DFT results

bare (111)-oriented nickel surface, ordered monolayer of the carboxylic acid C7HF5O2 (R-COOH → RCOO* + ½ H2, R = pentafluorophenyl), packing density 3.21 molecules/nm², 2 per supercell | rev-vdW-DF2 (remark: not checked against measurements; uncertain by about 0.2 μB) | change in the ferromagnetic slab's spin moment on coating 0.1 μB per molecule